Within DFT-PBEsol, ScTe₄ (P4/mcc, tetragonal) is found to have a coherence length ξ of the defect-free superconductor of 1867 nm, a product λ⟨ω²⟩ of EPC constant and mean square phonon frequency of 79 meV², an intrinsic London penetration depth of 73 nm and a logarithmic average phonon frequency ω_log of 10.8 meV.